First-principles data

1. hydroxylated wurtzite ZnO(0001) (5.6 bridging OH/nm²), C atom (in C6H6N; bonded to H and 2 C; one of 5 alike) of the adsorbed product of the step OH* + aniline → NHPh* + H2O, adsorbate coverage of 0.92 per nm²: r2SCAN ΔSCF on r2SCAN+rVV10 geometries (remark: not checked against measurements; the slab has an unscreened polarization field; the product may have lower forms) core-level C 1s binding-energy shift (relative to C bonded to H and 2 C in gaseous aniline, 1.39 and 1.40 Å from its heavy neighbours) -2.42 eV, initial-state part of the C 1s shift (relative to C bonded to H and 2 C in gaseous aniline, 1.39 and 1.40 Å from its heavy neighbours) -1.10 eV, final-state (screening) part of the C 1s shift (relative to C bonded to H and 2 C in gaseous aniline, 1.39 and 1.40 Å from its heavy neighbours) -1.32 eV
2. atomic Cl on the Cu(111) surface, 2.0 Cl atoms/nm², most stable site: rev-vdW-DF2 h_Cl above the clean-surface top atomic plane 1.89 Å, nearest-neighbor Cl–Cu distance 2.39 Å, Bader charge on Cl -0.50 e